Calculated properties

The (01-12) surface of Sr2LaMg9 (space group R-3m) (ending in 3 Mg over Sr) was studied in r2SCAN, where its E_surf equals 0.68 J m⁻².
Within r2SCAN+rVV10, the Sr5Ge2P6 (010) surface (space group No. 55) (Sr termination above P) is found to have an E_surf of 0.88 J m⁻².
the Ba5Ru2O10 (10-10) surface (space group No. 194) (half a layer of Ba4O2 termination above 2 O) was studied in r2SCAN, where its E_surf equals 0.76 J m⁻².
The (10-10) surface of Zr6CN (space group P-31c) (ending in Zr4C over Zr4N2) was studied in r2SCAN, where its E_surf equals 2.07 J m⁻².